According to DFT (PBEsol), the (100) surface of Zr2Co2Al (space group P4/mbm) (d_slab = 10.3 Å) has a surface formation energy of 2.23 J m-2. At the BEEF-vdW level, substitutional Au on the Zn site in Sc4ZrZn (space group P4/mmm) (1 of 4 replaced) shows a DOS near E_F (about ±0.4 eV) of 1.426 states/eV per atom. At the DFT (PBEsol) level, B3P2As (space group P3m1) shows a volume of 12.2 Å³/atom. At the vdW-DF2 level, HfZrTi2S4Se4 (space group C2/m) shows a volume of 24.8 Å³/atom.